* CdSnSCl2 [Cmcm], sheet, 1 layer: DFT-LDA ΔE_f -0.88 eV/atom
* Sc₄SbTe₃ [I4/mmm], neutral Te vacancy (V_{Te}) (site 1 of 2), supercell size: 32 atoms, reference: pure elements: PET-MAD-S 1.6 (machine-learned potential) energy of formation 3.65 eV